DFT results

crystal & space group & functional & directionally averaged hole effective mass (harmonic mean) [m_e] & elastic stiffness constant C$_{11}$ [GPa] & elastic stiffness constant C$_{12}$ [GPa] & elastic stiffness constant C$_{13}$ [GPa] & elastic stiffness constant C$_{33}$ [GPa] & elastic stiffness constant C$_{44}$ [GPa] \\
\hline
Na2TeO3 & P-3 & PBEsol & 2.879 & 85.32 & 31.12 & 14.11 & 59.14 & 9.36 \\